Relaxed structures from a DFT study of interstitial H near the interface of amorphous Al2O3 on bixbyite In2O3(001)

They can include metastable forms and reference structures, such as a clean host or a free molecule. Learned potentials proposed many of the starting structures, and made any amorphous part.

A periodic cell (Al44HIn48O138, charge +1), relaxed in r2SCAN:
231
Lattice="10.1571 0 0 0 10.1571 0 0 0 26.5713" pbc="T T T"
O 6.487 4.039 0.114
O 1.961 4.526 0.275
O 3.876 9.48 0.34
In 2.674 7.777 0.946
In 7.873 2.7 1.108
In 0.078 4.967 1.078
In 7.599 7.759 1.136
In 0.209 9.838 1.06
In 5.289 0.577 1.241
In 2.702 2.789 1.234
In 5.344 5.437 1.251
O 9.309 1.246 2.085
O 1.193 6.442 2.136
O 6.304 9.099 2.13
O 4.199 4.036 2.227
O 4.001 6.795 2.328
O 1.714 9.171 2.407
O 3.659 1.337 2.542
O 8.735 4.136 2.477
O 6.79 6.341 2.52
O 9.069 8.662 2.465
O 6.502 1.744 2.618
O 1.365 3.634 2.679
In 7.819 0.121 3.316
In 2.651 5.246 3.306
In 0.473 7.76 3.645
In 9.971 2.671 3.674
In 5.513 7.759 3.661
In 4.912 2.674 3.757
In 2.659 0.149 3.984
In 7.784 5.22 4.053
O 1.34 1.694 4.826
O 6.436 3.672 4.829
O 9.101 6.804 4.804
O 3.997 8.716 4.758
O 8.736 1.262 4.864
O 3.649 4.135 4.903
O 1.724 6.349 4.879
O 6.785 9.186 4.856
O 6.31 6.432 5.234
O 1.244 9.101 5.207
O 4.093 1.327 5.276
O 9.197 4.023 5.259
In 0.143 0.483 6.211
In 2.677 2.696 6.211
In 7.769 2.683 6.222
In 5.211 4.892 6.231
In 0.151 5.576 6.213
In 2.664 7.767 6.21
In 7.745 7.769 6.202
In 5.22 9.953 6.203
O 6.331 1.344 7.182
O 1.258 4.037 7.2
O 4.096 6.431 7.203
O 9.175 9.106 7.179
O 3.637 9.19 7.547
O 1.709 1.268 7.575
O 9.103 1.71 7.639
O 6.786 4.111 7.563
O 8.718 6.348 7.562
O 1.327 6.805 7.65
O 6.404 8.726 7.636
O 4.014 3.652 7.668
In 7.747 0.145 8.396
In 2.675 5.23 8.418
In 0.491 2.684 8.741
In 5.561 2.69 8.758
In 4.857 7.778 8.755
In 9.931 7.768 8.752
In 2.665 0.149 9.091
In 7.756 5.23 9.088
O 6.78 1.261 9.939
O 4.007 1.719 9.917
O 9.11 3.647 9.855
O 6.402 6.809 9.895
O 1.311 8.74 9.883
O 8.703 9.189 9.95
O 1.711 4.109 9.974
O 3.623 6.362 9.965
O 6.361 4.049 10.316
O 4.074 9.136 10.323
O 1.236 1.343 10.351
O 9.17 6.416 10.351
In 5.184 0.524 11.302
In 2.664 2.66 11.321
In 7.782 2.681 11.252
In 0.147 4.856 11.27
In 5.228 5.581 11.282
In 2.657 7.801 11.28
In 7.727 7.761 11.301
In 0.108 9.968 11.295
O 4.117 4.017 12.166
O 6.276 9.121 12.224
O 1.214 6.406 12.335
O 9.172 1.342 12.368
O 6.417 1.8 12.634
O 8.772 4.082 12.611
O 6.743 6.337 12.747
O 4.003 6.864 12.674
O 9.079 8.737 12.666
O 1.665 9.164 12.665
O 3.605 1.284 12.831
O 1.363 3.628 12.751
In 7.669 0.124 13.423
In 2.715 5.256 13.377
In 4.886 2.725 13.819
In 0.4 7.71 13.806
In 5.46 7.826 13.848
In 10.007 2.69 13.892
In 7.947 5.25 14.121
In 2.537 0.059 14.274
O 3.857 4.282 14.811
O 8.865 6.955 14.893
O 6.958 8.937 14.883
O 6.693 3.651 15.042
O 4.156 9.071 14.983
O 1.049 1.399 15.085
O 8.661 1.119 15.191
O 5.789 1.287 15.204
O 2.082 6.283 15.224
O 9.33 4.117 15.335
O 1.068 8.894 15.446
O 5.701 6.241 15.547
Al 7.255 2.041 15.755
Al 8.047 8.133 15.949
Al 4.768 0.165 16.086
Al 10.134 0.183 16.104
H 6.027 6.869 16.242
O 3.323 1.164 16.265
Al 5.941 4.645 16.304
Al 3.041 4.924 16.275
O 1.591 3.862 16.395
Al 1.902 2.09 16.74
Al 0.049 4.766 16.711
Al 1.655 7.298 16.666
O 9.127 9.085 16.96
O 4.561 3.998 17.135
O 0.091 6.5 17.188
O 7.02 7.57 17.282
O 7.412 4.873 17.363
O 0.612 1.083 17.538
O 7.27 2.083 17.519
O 2.842 6.119 17.616
O 5.578 9.884 17.562
O 1.461 8.5 18.018
O 9.732 3.943 18.299
Al 7.977 3.463 18.411
Al 7.593 6.312 18.386
Al 9.877 8.152 18.395
O 2.396 2.769 18.48
Al 4.114 3.164 18.601
Al 5.83 8.3 18.593
Al 6.5 0.814 18.698
O 4.124 7.998 18.964
Al 0.756 0.73 19.287
O 4.987 1.786 19.37
Al 1.056 3.61 19.357
Al 3.303 6.201 19.397
O 6.198 6.597 19.357
O 8.883 6.971 19.434
Al 2.592 8.728 19.356
O 6.833 9.399 19.57
O 9.748 9.549 19.623
O 6.909 3.924 19.703
O 4.256 4.556 19.662
O 2.451 0.279 19.765
O 7.697 1.457 19.996
O 0.28 2.214 20.175
O 1.837 4.924 20.21
O 2.09 7.343 20.302
Al 5.933 5.335 20.586
Al 8.231 9.852 20.658
Al 3.941 1.008 20.785
Al 6.5 2.576 20.91
O 4.295 6.277 21.199
Al 8.563 6.802 21.259
Al 3.716 4.243 21.439
O 3.113 2.486 21.51
Al 9.286 2.289 21.594
Al 1.652 6.178 21.641
O 5.554 1.23 21.728
O 7.301 5.697 21.714
O 5.462 3.954 21.783
O 7.892 8.39 21.791
O 3.742 9.506 21.767
O 9.163 0.556 22.014
O 10.044 6.13 22.001
O 7.771 2.971 22.085
Al 3.993 7.727 22.195
O 0.164 3.409 22.518
O 2.495 4.69 22.661
Al 1.842 2.87 22.822
O 1.492 0.984 22.931
O 2.402 7.362 22.859
Al 6.939 4.247 23.083
Al 2.933 0.005 23.2
Al 6.945 8.306 23.345
Al 0.005 0.087 23.397
Al 9.955 4.972 23.41
Al 5.738 1.195 23.478
O 5.221 7.754 23.487
O 0.11 8.581 23.946
O 6.909 10.033 23.977
O 4.112 0.933 24.113
O 6.169 2.744 24.153
O 8.429 4.68 24.163
O 6.123 5.408 24.156
O 7.953 7.382 24.431
Al 1.758 7.717 24.54
O 1.68 3.162 24.601
O 0.864 5.881 24.558
O 2.495 9.365 24.654
O 9.499 1.071 24.774
Al 4.834 6.372 24.889
Al 2.335 4.887 25.168
O 4.116 4.597 25.301
Al 7.486 5.802 25.262
Al 7.933 0.366 25.374
O 3.136 6.82 25.446
Al 9.449 7.784 25.392
Al 0.479 2.265 25.57
Al 5.275 3.279 25.572
Al 3.234 0.485 25.747
O 6.024 6.743 26.285
O 0.88 8.082 26.318
O 8.613 9.159 26.305
O 4.226 2.017 26.427
O 1.598 1.181 26.525
O 6.942 1.187 26.509
O 8.793 6.348 26.538
O 9.594 3.237 26.55

A periodic cell (Al44HIn48O138, net moment 1 μB), relaxed in r2SCAN:
231
Lattice="10.1571 0 0 0 10.1571 0 0 0 26.5713" pbc="T T T"
O 6.502 4.048 0.094
O 1.963 4.518 0.258
O 3.884 9.475 0.327
In 2.676 7.776 0.946
In 7.878 2.701 1.105
In 0.087 4.962 1.08
In 7.608 7.758 1.136
In 0.213 9.838 1.059
In 5.291 0.575 1.238
In 2.708 2.791 1.231
In 5.353 5.438 1.25
O 9.312 1.248 2.072
O 1.2 6.446 2.124
O 6.31 9.1 2.118
O 4.206 4.034 2.213
O 4.008 6.795 2.317
O 1.721 9.172 2.394
O 3.662 1.338 2.53
O 8.737 4.139 2.465
O 6.797 6.343 2.51
O 9.077 8.664 2.452
O 6.505 1.748 2.604
O 1.365 3.642 2.665
In 7.823 0.124 3.314
In 2.657 5.25 3.307
In 0.477 7.762 3.643
In 9.974 2.676 3.672
In 5.514 7.764 3.66
In 4.917 2.676 3.755
In 2.662 0.154 3.981
In 7.787 5.224 4.051
O 3.995 8.722 4.748
O 1.344 1.7 4.814
O 6.439 3.678 4.818
O 9.1 6.809 4.792
O 6.785 9.193 4.845
O 8.739 1.268 4.854
O 3.652 4.139 4.891
O 1.725 6.354 4.871
O 9.202 4.028 5.247
O 6.31 6.438 5.222
O 1.244 9.107 5.196
O 4.095 1.334 5.265
In 0.146 0.488 6.208
In 2.677 2.703 6.209
In 7.769 2.691 6.218
In 5.21 4.902 6.227
In 0.151 5.582 6.212
In 2.665 7.775 6.208
In 7.747 7.776 6.198
In 5.22 9.961 6.201
O 6.329 1.355 7.177
O 1.259 4.044 7.197
O 4.096 6.44 7.201
O 9.177 9.113 7.173
O 8.719 6.355 7.55
O 3.637 9.201 7.542
O 1.708 1.276 7.567
O 9.102 1.719 7.631
O 6.784 4.121 7.553
O 1.33 6.814 7.644
O 6.405 8.737 7.626
O 4.011 3.662 7.662
In 7.746 0.156 8.392
In 2.675 5.241 8.421
In 0.488 2.694 8.737
In 9.936 7.778 8.747
In 5.558 2.702 8.753
In 4.856 7.79 8.751
In 2.664 0.159 9.088
In 7.75 5.242 9.078
O 9.104 3.659 9.849
O 6.779 1.272 9.939
O 4.003 1.734 9.917
O 6.398 6.82 9.882
O 1.312 8.751 9.885
O 8.703 9.204 9.945
O 1.708 4.123 9.979
O 3.619 6.373 9.976
O 1.235 1.358 10.347
O 6.354 4.06 10.313
O 9.167 6.431 10.339
O 4.074 9.148 10.326
In 7.779 2.695 11.247
In 5.184 0.543 11.294
In 2.663 2.673 11.319
In 0.132 4.871 11.261
In 5.226 5.596 11.28
In 2.657 7.816 11.287
In 7.723 7.775 11.284
In 0.106 9.984 11.285
O 4.114 4.032 12.181
O 6.278 9.147 12.22
O 1.186 6.427 12.342
O 9.178 1.36 12.374
O 6.421 1.819 12.643
O 8.763 4.092 12.614
O 6.747 6.366 12.725
O 4.001 6.876 12.707
O 9.066 8.757 12.662
O 1.65 9.176 12.67
O 3.604 1.3 12.844
O 1.355 3.636 12.753
In 7.68 0.145 13.417
In 2.671 5.269 13.356
In 4.894 2.734 13.825
In 0.363 7.731 13.806
In 5.477 7.887 13.839
In 10.003 2.702 13.896
In 7.931 5.261 14.114
In 2.53 0.067 14.265
O 3.853 4.331 14.794
H 5.011 5.583 14.822
O 8.837 6.966 14.905
O 6.953 8.978 14.891
O 4.14 9.083 14.991
O 1.051 1.401 15.098
O 6.724 3.642 15.103
O 8.667 1.121 15.208
O 5.781 1.296 15.215
O 2.099 6.279 15.245
O 9.354 4.146 15.331
O 5.68 6.09 15.356
O 1.068 8.889 15.456
Al 7.255 2.027 15.771
Al 7.994 8.122 15.964
Al 4.763 0.17 16.089
Al 10.125 0.177 16.108
O 3.332 1.182 16.29
Al 3.038 4.934 16.289
O 1.605 3.86 16.404
Al 6.044 4.67 16.393
Al 1.899 2.085 16.743
Al 0.059 4.771 16.72
Al 1.656 7.309 16.662
O 9.115 9.076 16.959
O 4.602 4.026 17.132
O 0.102 6.503 17.201
O 7.017 7.543 17.295
O 7.494 4.875 17.409
O 0.611 1.078 17.546
O 7.286 2.079 17.538
O 2.846 6.118 17.634
O 5.582 9.885 17.559
O 1.466 8.505 18.022
O 9.768 3.93 18.314
Al 8.018 3.44 18.444
Al 7.612 6.332 18.403
Al 9.878 8.147 18.384
O 2.417 2.768 18.483
Al 4.137 3.164 18.584
Al 5.842 8.281 18.553
Al 6.507 0.802 18.698
O 4.138 7.993 18.968
Al 0.761 0.715 19.288
O 4.999 1.784 19.369
Al 1.083 3.596 19.369
Al 3.334 6.206 19.4
O 6.21 6.584 19.375
Al 2.602 8.719 19.355
O 8.904 6.971 19.452
O 6.839 9.384 19.561
O 9.753 9.54 19.623
O 6.92 3.905 19.71
O 4.274 4.55 19.657
O 2.459 0.271 19.764
O 7.707 1.445 20.001
O 0.293 2.2 20.181
O 1.865 4.902 20.236
O 2.103 7.332 20.301
Al 5.947 5.318 20.588
Al 8.234 9.836 20.653
Al 3.945 1.004 20.779
Al 6.502 2.563 20.912
O 4.299 6.266 21.201
Al 8.572 6.794 21.265
Al 3.714 4.24 21.43
O 3.116 2.479 21.505
Al 9.291 2.275 21.596
Al 1.663 6.171 21.645
O 5.557 1.218 21.726
O 7.315 5.679 21.716
O 5.464 3.943 21.781
O 7.894 8.38 21.792
O 3.746 9.499 21.762
O 9.167 0.542 22.013
O 10.054 6.12 22.002
O 7.776 2.955 22.088
Al 3.998 7.721 22.191
O 0.169 3.402 22.513
O 2.509 4.682 22.675
Al 1.849 2.863 22.82
O 1.496 0.976 22.921
O 2.407 7.359 22.856
Al 6.945 4.237 23.082
Al 2.937 10.154 23.194
Al 6.949 8.299 23.346
Al 0.012 0.078 23.395
Al 9.959 4.962 23.41
Al 5.741 1.187 23.477
O 5.226 7.75 23.48
O 0.113 8.572 23.937
O 6.914 10.027 23.973
O 4.114 0.927 24.104
O 6.172 2.738 24.147
O 6.128 5.404 24.146
O 8.432 4.669 24.162
O 7.958 7.369 24.423
O 0.868 5.873 24.55
Al 1.761 7.711 24.541
O 1.684 3.151 24.594
O 2.496 9.361 24.648
O 9.505 1.067 24.766
Al 4.838 6.362 24.884
Al 2.342 4.88 25.154
O 4.122 4.589 25.29
Al 7.486 5.79 25.267
Al 7.939 0.364 25.37
O 3.142 6.811 25.433
Al 9.451 7.775 25.387
Al 0.485 2.261 25.569
Al 5.282 3.275 25.569
Al 3.237 0.483 25.743
O 6.026 6.739 26.274
O 0.886 8.072 26.303
O 8.618 9.155 26.292
O 4.231 2.015 26.417
O 1.605 1.176 26.515
O 6.945 1.191 26.495
O 9.597 3.236 26.539
O 8.797 6.344 26.531

A periodic cell (Al44HIn48O138, charge -1), relaxed in r2SCAN:
231
Lattice="10.1571 0 0 0 10.1571 0 0 0 26.5713" pbc="T T T"
O 6.51 4.066 0.068
O 1.958 4.504 0.25
O 3.887 9.472 0.313
In 2.676 7.775 0.953
In 7.877 2.704 1.103
In 0.09 4.959 1.092
In 7.615 7.758 1.144
In 0.213 9.84 1.062
In 5.29 0.572 1.238
In 2.709 2.788 1.238
In 5.361 5.44 1.261
O 9.31 1.253 2.059
O 1.207 6.449 2.116
O 6.312 9.1 2.11
O 4.212 4.028 2.203
O 4.013 6.793 2.312
O 9.083 8.668 2.445
O 1.726 9.174 2.382
O 3.664 1.334 2.52
O 8.735 4.141 2.458
O 6.805 6.343 2.507
O 6.506 1.751 2.59
O 1.363 3.649 2.658
In 7.824 0.127 3.316
In 2.665 5.251 3.313
In 0.479 7.761 3.645
In 9.977 2.676 3.675
In 5.518 7.764 3.665
In 4.922 2.675 3.757
In 2.665 0.154 3.982
In 7.791 5.224 4.055
O 3.994 8.723 4.74
O 8.744 1.269 4.847
O 1.351 1.702 4.806
O 6.446 3.678 4.809
O 9.102 6.809 4.782
O 6.787 9.193 4.835
O 3.658 4.136 4.887
O 1.725 6.353 4.865
O 9.21 4.027 5.239
O 6.313 6.437 5.219
O 1.246 9.107 5.186
O 4.098 1.334 5.257
In 0.151 0.488 6.208
In 2.682 2.701 6.214
In 7.774 2.692 6.216
In 5.216 4.901 6.232
In 0.157 5.579 6.211
In 2.669 7.773 6.205
In 7.752 7.776 6.198
In 5.223 9.963 6.198
O 6.33 1.358 7.17
O 1.263 4.043 7.199
O 4.094 6.435 7.198
O 9.184 9.111 7.165
O 6.791 4.117 7.544
O 8.732 6.351 7.539
O 3.638 9.2 7.533
O 1.711 1.272 7.563
O 9.105 1.722 7.625
O 1.342 6.813 7.642
O 6.407 8.743 7.613
O 4.014 3.658 7.664
In 7.747 0.16 8.381
In 2.677 5.236 8.431
In 0.488 2.698 8.739
In 4.857 7.787 8.738
In 9.95 7.777 8.741
In 5.56 2.691 8.754
In 2.663 0.144 9.084
In 7.77 5.232 9.066
O 6.408 6.808 9.821
O 6.781 1.261 9.943
O 4.007 1.711 9.919
O 9.11 3.657 9.862
O 1.317 8.739 9.908
O 8.709 9.21 9.924
O 1.713 4.124 9.997
O 3.625 6.364 9.99
O 1.232 1.351 10.335
O 6.364 4.046 10.296
O 9.191 6.437 10.333
O 4.074 9.13 10.323
In 5.249 5.586 11.248
In 7.709 7.788 11.233
In 5.188 0.515 11.299
In 2.665 2.64 11.311
In 7.775 2.695 11.255
In 0.127 4.877 11.282
In 2.669 7.807 11.306
In 0.094 9.999 11.271
O 4.159 3.988 12.16
O 6.257 9.112 12.24
O 9.168 1.361 12.384
O 1.208 6.397 12.433
O 6.419 1.797 12.646
O 8.744 4.107 12.635
O 6.792 6.36 12.599
O 9.043 8.78 12.628
O 1.356 3.601 12.748
O 4 6.85 12.729
O 1.644 9.184 12.686
O 3.612 1.286 12.866
In 2.745 5.174 13.283
In 7.652 0.127 13.414
In 4.918 2.725 13.843
In 0.323 7.792 13.772
In 9.964 2.716 13.891
In 5.555 7.738 13.878
In 7.872 5.308 14.124
In 2.539 0.076 14.273
O 3.802 4.283 14.819
O 8.889 6.994 14.891
O 6.944 8.976 14.908
H 3.091 7.225 15.008
O 4.09 8.942 15.046
O 1.038 1.425 15.105
O 6.708 3.544 15.097
O 8.657 1.098 15.227
O 5.75 1.215 15.22
O 9.331 4.153 15.33
O 6.104 6.142 15.266
O 2.413 6.556 15.262
O 1.077 8.896 15.493
Al 7.216 1.962 15.784
Al 7.968 8.081 15.961
Al 4.742 0.085 16.092
Al 10.107 0.186 16.106
O 3.314 1.133 16.28
Al 6.063 4.73 16.255
Al 3.142 4.903 16.349
O 1.62 3.937 16.376
Al 1.895 2.099 16.701
Al 0.027 4.748 16.721
Al 1.639 7.369 16.756
O 9.107 9.067 16.957
O 4.656 4.089 17.137
O 0.147 6.472 17.145
O 7.483 4.868 17.4
O 7.048 7.598 17.373
O 0.612 1.094 17.545
O 7.273 2.045 17.553
O 5.549 9.87 17.592
O 2.842 6.126 17.654
O 1.42 8.52 18.107
O 9.757 3.914 18.309
O 2.437 2.804 18.434
Al 7.988 3.445 18.414
Al 7.581 6.314 18.407
Al 9.811 8.2 18.413
Al 4.167 3.184 18.57
Al 5.831 8.282 18.59
Al 6.49 0.796 18.711
O 4.117 7.995 18.998
Al 0.748 0.721 19.281
O 4.992 1.794 19.373
Al 1.087 3.598 19.351
Al 3.319 6.205 19.425
O 6.193 6.582 19.396
O 8.899 6.959 19.444
Al 2.593 8.728 19.419
O 6.8 9.396 19.609
O 9.713 9.57 19.64
O 6.911 3.899 19.708
O 4.268 4.551 19.664
O 2.445 0.291 19.773
O 7.698 1.442 20.022
O 0.301 2.206 20.178
O 1.856 4.906 20.227
O 2.096 7.329 20.338
Al 5.941 5.309 20.596
Al 8.205 9.851 20.683
Al 3.937 1.014 20.781
Al 6.497 2.563 20.916
O 4.289 6.255 21.217
Al 8.566 6.789 21.266
Al 3.711 4.239 21.435
O 3.109 2.483 21.505
Al 9.282 2.277 21.585
O 5.546 1.218 21.729
O 7.313 5.672 21.714
Al 1.654 6.159 21.667
O 5.458 3.938 21.783
O 7.892 8.374 21.798
O 3.728 9.491 21.751
O 9.157 0.55 22.024
O 10.043 6.112 22.006
O 7.77 2.958 22.09
Al 3.988 7.714 22.2
O 0.158 3.4 22.508
O 2.495 4.679 22.666
Al 1.836 2.859 22.815
O 1.49 0.972 22.909
O 2.4 7.354 22.871
Al 6.938 4.233 23.089
Al 2.927 10.148 23.191
Al 0.007 0.079 23.401
Al 9.944 4.954 23.417
Al 6.944 8.292 23.354
Al 5.736 1.183 23.48
O 5.219 7.756 23.479
O 0.101 8.57 23.931
O 6.913 10.026 23.97
O 4.108 0.919 24.095
O 6.163 2.738 24.14
O 6.12 5.408 24.136
O 8.419 4.661 24.167
O 7.951 7.357 24.422
O 0.862 5.862 24.544
O 1.677 3.147 24.584
Al 1.752 7.711 24.554
O 2.485 9.363 24.645
O 9.504 1.07 24.767
Al 4.829 6.353 24.889
Al 2.336 4.876 25.153
O 4.114 4.58 25.266
Al 7.47 5.777 25.282
Al 7.938 0.366 25.371
O 3.135 6.803 25.431
Al 9.44 7.771 25.388
Al 0.485 2.263 25.574
Al 5.278 3.275 25.568
Al 3.234 0.485 25.742
O 6.015 6.735 26.267
O 0.88 8.062 26.291
O 8.612 9.155 26.285
O 4.23 2.015 26.406
O 1.607 1.176 26.506
O 6.937 1.203 26.479
O 9.592 3.243 26.529
O 8.791 6.343 26.529

A periodic cell (Al44HIn48O138, charge +1), relaxed in r2SCAN:
231
Lattice="10.1571 0 0 0 10.1571 0 0 0 26.5713" pbc="T T T"
O 6.495 4.037 0.114
O 1.966 4.528 0.27
O 3.88 9.479 0.339
In 2.677 7.777 0.943
In 7.878 2.7 1.107
In 0.084 4.967 1.073
In 7.602 7.759 1.133
In 0.213 9.838 1.057
In 5.292 0.578 1.239
In 2.706 2.792 1.228
In 5.346 5.437 1.245
O 9.312 1.246 2.085
O 1.196 6.444 2.134
O 6.308 9.101 2.127
O 4.202 4.037 2.224
O 4.004 6.796 2.326
O 1.717 9.172 2.405
O 3.661 1.34 2.539
O 8.739 4.139 2.474
O 6.79 6.343 2.516
O 9.072 8.663 2.461
O 6.504 1.746 2.617
O 1.369 3.636 2.675
In 7.822 0.124 3.313
In 2.653 5.249 3.303
In 0.475 7.763 3.642
In 9.973 2.675 3.67
In 5.513 7.763 3.657
In 4.913 2.677 3.754
In 2.659 0.155 3.981
In 7.785 5.224 4.049
O 1.341 1.7 4.824
O 6.436 3.679 4.825
O 9.1 6.809 4.799
O 3.998 8.722 4.756
O 8.736 1.268 4.861
O 3.649 4.141 4.9
O 1.725 6.354 4.877
O 6.785 9.192 4.852
O 6.309 6.438 5.23
O 1.244 9.107 5.205
O 4.092 1.334 5.274
O 9.198 4.029 5.256
In 0.143 0.49 6.207
In 2.676 2.704 6.208
In 7.768 2.69 6.217
In 5.209 4.9 6.226
In 0.15 5.583 6.209
In 2.664 7.774 6.207
In 7.745 7.776 6.197
In 5.22 9.96 6.198
O 6.329 1.354 7.178
O 1.258 4.046 7.2
O 4.094 6.438 7.204
O 9.174 9.114 7.174
O 3.635 9.199 7.546
O 1.707 1.277 7.573
O 9.101 1.718 7.636
O 6.784 4.119 7.556
O 8.717 6.357 7.555
O 1.327 6.813 7.647
O 6.402 8.737 7.631
O 4.01 3.662 7.667
In 7.745 0.156 8.39
In 2.673 5.241 8.419
In 0.488 2.694 8.738
In 9.933 7.778 8.746
In 5.559 2.701 8.752
In 4.853 7.791 8.752
In 2.663 0.159 9.089
In 7.749 5.242 9.079
O 9.104 3.658 9.848
O 6.778 1.274 9.935
O 4.003 1.733 9.915
O 6.396 6.821 9.88
O 1.311 8.75 9.882
O 8.704 9.203 9.942
O 1.706 4.123 9.977
O 3.616 6.376 9.972
O 1.235 1.356 10.348
O 6.353 4.062 10.31
O 9.166 6.428 10.338
O 4.072 9.149 10.326
In 7.776 2.696 11.247
In 5.182 0.544 11.297
In 2.663 2.673 11.32
In 0.129 4.867 11.264
In 5.223 5.596 11.28
In 2.658 7.817 11.288
In 7.723 7.774 11.285
In 0.107 9.981 11.288
O 4.111 4.032 12.174
O 6.281 9.147 12.213
O 1.188 6.427 12.332
O 9.172 1.359 12.363
O 6.415 1.819 12.634
O 8.757 4.093 12.609
O 1.348 3.636 12.744
O 6.749 6.362 12.711
O 4.003 6.874 12.697
O 9.071 8.755 12.655
O 1.655 9.175 12.663
O 3.602 1.301 12.834
In 7.678 0.144 13.419
In 2.667 5.269 13.357
In 4.891 2.729 13.83
In 0.369 7.729 13.809
In 5.481 7.88 13.839
In 9.997 2.7 13.897
In 7.922 5.258 14.118
In 2.529 0.067 14.27
O 3.853 4.33 14.785
H 5.019 5.566 14.812
O 8.838 6.964 14.885
O 6.959 8.967 14.881
O 4.146 9.08 14.973
O 1.044 1.4 15.084
O 6.716 3.637 15.094
O 8.664 1.123 15.193
O 5.785 1.286 15.199
O 2.099 6.283 15.231
O 9.347 4.144 15.321
O 5.694 6.078 15.335
O 1.067 8.894 15.443
Al 7.252 2.025 15.769
Al 7.998 8.114 15.961
Al 4.765 0.163 16.081
Al 10.126 0.175 16.104
O 3.328 1.177 16.256
Al 3.039 4.925 16.287
O 1.601 3.856 16.383
Al 6.049 4.666 16.397
Al 1.901 2.086 16.74
Al 0.052 4.761 16.718
Al 1.656 7.294 16.668
O 9.116 9.074 16.949
O 4.599 4.024 17.123
O 0.096 6.495 17.186
O 7.02 7.534 17.288
O 7.5 4.867 17.405
O 0.616 1.076 17.538
O 7.281 2.078 17.53
O 2.841 6.11 17.627
O 5.583 9.882 17.55
O 1.462 8.498 18.015
O 9.771 3.921 18.31
Al 7.615 6.326 18.403
Al 9.874 8.152 18.385
O 2.419 2.773 18.469
Al 8.021 3.428 18.452
Al 4.14 3.168 18.586
Al 5.844 8.277 18.551
Al 6.502 0.802 18.696
O 4.136 7.989 18.955
Al 0.762 0.718 19.287
Al 2.602 8.718 19.349
O 4.995 1.781 19.363
Al 1.087 3.597 19.372
Al 3.339 6.208 19.399
O 6.212 6.584 19.372
O 8.907 6.971 19.448
O 6.838 9.386 19.556
O 9.75 9.545 19.617
O 6.921 3.91 19.709
O 4.277 4.553 19.654
O 2.459 0.271 19.757
O 7.705 1.452 19.991
O 0.295 2.202 20.181
O 1.871 4.899 20.241
O 2.103 7.332 20.296
Al 5.949 5.323 20.592
Al 8.233 9.841 20.651
Al 3.945 1.005 20.779
Al 6.506 2.568 20.914
O 4.301 6.271 21.199
Al 8.575 6.797 21.265
Al 3.714 4.242 21.43
O 3.116 2.48 21.505
Al 9.299 2.28 21.603
Al 1.667 6.174 21.644
O 5.559 1.223 21.724
O 7.316 5.685 21.72
O 5.466 3.947 21.783
O 7.896 8.384 21.79
O 3.748 9.502 21.764
O 9.169 0.546 22.011
O 10.057 6.124 22.003
O 7.78 2.959 22.089
Al 4.002 7.724 22.192
O 0.175 3.405 22.52
O 2.515 4.684 22.684
Al 1.855 2.866 22.827
O 1.497 0.98 22.93
O 2.41 7.36 22.857
Al 6.948 4.24 23.084
Al 2.938 0 23.196
Al 6.951 8.303 23.344
Al 0.011 0.08 23.395
Al 9.964 4.968 23.411
Al 5.742 1.191 23.476
O 5.228 7.75 23.485
O 0.117 8.576 23.944
O 6.913 10.03 23.976
O 4.115 0.931 24.109
O 6.175 2.739 24.152
O 8.437 4.674 24.165
O 6.13 5.402 24.156
O 7.96 7.378 24.428
Al 1.764 7.713 24.538
O 1.688 3.154 24.605
O 0.87 5.88 24.559
O 2.501 9.362 24.652
O 9.504 1.067 24.771
Al 4.841 6.369 24.886
Al 2.344 4.882 25.159
O 4.125 4.596 25.31
Al 7.494 5.798 25.261
Al 7.937 0.364 25.372
O 3.144 6.818 25.442
Al 9.455 7.78 25.39
Al 0.483 2.26 25.57
Al 5.283 3.276 25.572
Al 3.238 0.483 25.745
O 6.031 6.743 26.283
O 0.886 8.081 26.317
O 8.618 9.157 26.302
O 4.231 2.015 26.425
O 1.602 1.177 26.525
O 6.948 1.185 26.508
O 9.6 3.234 26.55
O 8.799 6.347 26.538
